Calculated properties

## Cs2AcLaSeS3 (Pm)
B3PW91 results
remark: doubtful: it includes the strain energy of another functional's geometry
energy of mixing from Cs2AcLaS4 and Cs2AcLaSe4 in the P2/m structure: 1.585 meV/atom